DFT results

Formula & Symmetry & Method & Computed band-gap energy [eV] \\
\hline
Ca$_2$Pt & Pa-3, #205 & PBE & 0.00 \\
AlSbBr6 & Cm & HSE06 & 3.10 \\
NaHTe & P2$_1$/m, #11 & HSE06 & 2.95 \\
Ta$_2$BeB$_6$ & P6mm, #183 & r2SCAN & 0.00 \\